Simulation summary

When CuP2TeO8 (P21/m) is calculated with r2SCAN+U, the largest spin moment within a sphere is 0.74 μB.
We ran r2SCAN+rVV10 on MgHg2Te3 (Cmc21) and found that its distance to the next valence band is 0.00 eV.
We ran r²SCAN on Y6Zn5In (Immm) and found that its formation energy is -0.4 eV per atom.
We ran r²SCAN on Gd10Si8O3 (P6/mmm) and found that its shear modulus is 64.1 GPa, its Young's modulus is 158 GPa, its Poisson ratio is 0.23, its density is 7.21 g/cm³, its hydrostatic bulk modulus is 96.7 GPa and its universal anisotropy index is 0.17.